Computed values

| Compound | Case | Functional | Remark | E_f at the electrode's EF (F2 and O2 molecule references) [eV] |
|---|---|---|---|---|
| substitutional F_O in the TiN(001)-electrode/a-HfO2/TiN(001)-electrode stack | 3-fold Hf-coordinated site in a-HfO2, 8.5 Å from the electrode's outermost plane at interface 1, 8.6×10¹³ cm⁻² | LAK | one site in one model; not checked against measurements | 0.60 |